Task: estimate the r2SCAN result for Ba2Pd6ZnBi (space group C2/m).
Answer: nearest-neighbour Pd–Zn distance 2.56 Å, nearest-neighbour Pd–Bi distance 2.69 Å and nearest-neighbour Ba–Pd distance 3.29 Å

Q: What does r2SCAN give for Ag4SbSe5 (space group I4/m)?
A: The nearest-neighbour Ag–Se distance is 2.71 Å and the nearest-neighbour Sb–Se distance is 2.76 Å.

Task: estimate the r2SCAN result for Ba3Y2MoO9 (barium yttrium molybdenum oxide) (space group C2/c).
Answer: nearest-neighbour Mo–O distance 1.93 Å, nearest-neighbour Y–O distance 2.15 Å and nearest-neighbour Ba–O distance 2.70 Å

Task: estimate the r2SCAN result for the Mg-Zn compound Mg2Zn (space group Pnma).
Answer: nearest-neighbour Mg–Zn distance 2.77 Å

Q: What does r2SCAN give for Sm2BiHO (space group I-4m2)?
A: The nearest-neighbour Sm–H distance is 2.33 Å, the nearest-neighbour Sm–O distance is 2.33 Å and the nearest-neighbour Sm–Bi distance is 3.40 Å.

Q: What does r²SCAN+rVV10 give for CrNbSe4 (chromium niobium selenide) (space group P2/m)?
A: The nearest-neighbour Cr–Se distance is 2.52 Å and the nearest-neighbour Nb–Se distance is 2.57 Å.

Q: What does r2SCAN give for the Sr-Ru-Pt-In compound Sr2RuPtIn4 (space group Amm2)?
A: The nearest-neighbour Ru–In distance is 2.77 Å, the nearest-neighbour Pt–In distance is 2.81 Å, the nearest-neighbour Sr–Ru distance is 3.08 Å and the nearest-neighbour Sr–Pt distance is 3.11 Å.

Task: estimate the r2SCAN result for Eu2(AsO4)(CO3) (space group P-1).
Answer: nearest-neighbour C–O distance 1.28 Å, nearest-neighbour As–O distance 1.67 Å and nearest-neighbour Eu–O distance 2.42 Å

Task: estimate the r²SCAN+rVV10 result for FrEuCl3 (francium europium chloride) (space group P4/mbm).
Answer: nearest-neighbour Eu–Cl distance 2.81 Å and nearest-neighbour Fr–Cl distance 3.64 Å

Q: What does r²SCAN+rVV10 give for HfF4·3H2O (space group P2_1/c)?
A: The nearest-neighbour O–H distance is 0.97 Å, the nearest-neighbour H–F distance is 1.57 Å and the nearest-neighbour Hf–F distance is 2.03 Å.

Q: What does r2SCAN give for KSr4Sb3O12 (space group Im-3m)?
A: The nearest-neighbour Sb–O distance is 1.85 Å, the nearest-neighbour K–O distance is 2.29 Å and the nearest-neighbour Sr–O distance is 2.93 Å.

Task: estimate the r2SCAN result for BaN2F (space group Pmmn).
Answer: nearest-neighbour spacing d(N–N) 1.17 Å and nearest-neighbour Ba–F distance 2.67 Å